* β-NaFeO2-type zinc germanium nitride: r²SCAN switching barrier upper bound 303 meV/atom, ideal switching field upper bound 53.6 MV/cm, non-polar reference's energy above the crystal 303 meV/atom
* orthorhombic S3 Sn1 Sr1 (Pnma), at 600 K: r²SCAN frequency below which heat is carried (50%) 46 cm-1, frequency below which heat is carried (90%) 134 cm-1
* Zn(H2PO2)2 (Pmma): r2SCAN+rVV10 isochoric specific heat at 298 K 0.744 J/(g K)
* trigonal Au3 Cs1 Se2 (P3̄m1): r2SCAN+rVV10 highest mode slope 3.5 cm-1/GPa, highest mode Gruneisen parameter 0.27, least Gruneisen parameter of modes from 50 cm-1 0.05, bulk modulus 18 GPa